crystal & space group & system & theory & remark & result & measured \\
\hline
AsTe2 & C2, No. 5 & - & r2SCAN+rVV10 & - & heat of formation 0.02 eV/atom & - \\
TlFeO3 & Pnma & (121) surface & r2SCAN+U & - & surface formation energy 1.02 J m⁻² & - \\
OsIr & Pmma, No. 51 & - & r²SCAN & - & K0 407 GPa & - \\
Ba2Mg4BiSb3 & P-3m1 & - & HSE06 & - & computed Eg (direct) 1.28 eV & - \\
CdSeS & P213, No. 198 & temperature: 300 & Boltzmann equation in r2SCAN+rVV10 & - & mean κ_lat at T = 300 K obtained by solving the phonon Boltzmann equation with r2SCAN force constants 2.09 W/m·K; lowest directional κL at 300 K (r2SCAN, phonon BTE) 2.09 W/m·K; anisotropy factor κ_lat(max)/κ_lat(min) at T = 300 K from the BTE with the r2SCAN meta-GGA 1.00; mean phonon Γ/ω at 300 K (r2SCAN BTE) 2.90 %; proportion of κL due to wave-like phonon tunnelling at 300 K (Boltzmann equation, r2SCAN) 9.00 % & - \\
Te3Se3 & R3, No. 146 & - & HSE06 & - & computed electronic band gap 1.28 eV & Se0.5Te0.5 (alloy, P3121): optical gap 0.75 eV (approximate, nominal composition, optical absorption) \\
ZnGa4ON4 & R3m, No. 160 & - & DD-RSH-CAM with spin-orbit coupling & - & computed electronic band gap 2.95 eV & - \\
Cs8Ga27Sb19 & R3 & wavelength: 670, thickness: 2000, diameter: 20, bias: 3, gap: HSE06, bands: semilocal & a photodiode's simulation (drift-diffusion, with HSE06's gap and AMSET on r2SCAN's bands) & - & photodetector bandwidth 2.28 GHz; photodiode quantum efficiency (QE) at 670 nm 100 %; bandwidth-efficiency product 2.28 GHz; photocurrent density at saturation 160.6 A/cm² & - \\
LaCuO2 & P63/mmc, No. 194 & temperature: 300 & Boltzmann equation in PET-MAD, on a structure that the potential relaxed and DFT didn't & - & κC/(κP + κC) at 300 K (phonon BTE, ML potential) 0.78 %; τ_4ph⁻¹/τ_tot⁻¹ for heat-carrying phonons at T = 300 K (machine-learned potential, Boltzmann equation) 11.3 %; phonon mean free path at 50% cumulative lattice thermal conductivity at 300 K (BTE, machine-learning potential) 122.3 nm; BTE-calculated a-axis lattice thermal conductivity κL at T = 300 K using a machine learning potential (MLP) 12.61 W/m·K; bb component of the lattice thermal conductivity tensor at 300 K (BTE with MLIP force constants) 12.61 W/m·K; c-axis lattice thermal conductivity at 300 K from the Boltzmann transport equation with a machine-learned potential 16.11 W/m·K & - \\
V2SiSe4 & Pnma, No. 62 & - & r²SCAN & - & net spin moment 0.00 μ_B/atom & - \\
LiInGaAsS2 & Imm2, No. 44 & - & r²SCAN & - & K0 49 GPa & - \\
In4GeTe5 (211) & I4/m, No. 87 & - & r2SCAN+rVV10 & - & surface formation energy 0.42 J m⁻² & - \\
AlZr3N2 & P63/mmc, No. 194 & - & r²SCAN & - & V/N 14.9 A^3/atom & - \\
Sc5Se4S2 & C2/m, No. 12 & - & r²SCAN & - & V/N 20.9 A^3/atom & - \\
Fe3GaGeTe3 & P-3m1, No. 164 & - & r²SCAN & the magnetic order is undecided & net spin moment 0.89 μ_B/atom & - \\
LiFePtO4 & Imma, No. 74 & - & r²SCAN & - & largest local moment 3.94 Bohr magnetons; magnetic polarization J 0.00 T; lowest energy among non-FM spin configurations, referenced to FM -6 meV per magnetic atom & - \\